Simulation summary

Ca2SnTe3 (I4/mmm) / r2SCAN / V/N: 32.7 Å³/atom
calcium fluoride (Fm-3m) / TDDFT on the F centre (PBE0, in an embedded cluster) / mean F-center absorption energy (TDDFT): 3.17 eV / lowest F-center absorption energy (TDDFT): 3.17 eV / F-centre absorption band splitting by time-dependent density functional theory: 0.00 eV
Cs2CdTe2 (Ibam) / HSE06 / calculated smallest direct gap: 2.87 eV / calculated energy gap including spin-orbit interaction: 2.60 eV
Cu3PS4 (Pmn21) / HSE06 / calculated smallest direct gap: 2.37 eV